First-principles data

formula  symmetry  system  theory  result
La3IrZn  Fmmm  193Ir Mössbauer spectrum  r2SCAN  quadrupole splitting (QS) at the Ir site 1.05 mm/s; Ir-site V_zz 6.74 ×10²¹ V/m²; EFG asymmetry parameter η at the Ir site 0.23
orthorhombic ScCuBaTe₂S  Cmcm  -  GW (G₀W₀@r2SCAN)  calculated smallest direct gap 1.72 eV; calculated SOC-corrected band gap 1.21 eV; calculated minimum direct band gap with spin-orbit coupling 1.66 eV